Simulation summary

formula  symmetry  functional  remark  relative energy E_rel (reference: R3̄m ordering) [meV per atom]
ScGaN₂  P4/mmm  PBEsol  -  58.26
MgZnO₂  Imma  PBE  doubtful: it includes the strain energy of another functional's geometry  -3.568
SnGeTe₂  P4/mmm  r²SCAN  -  23.32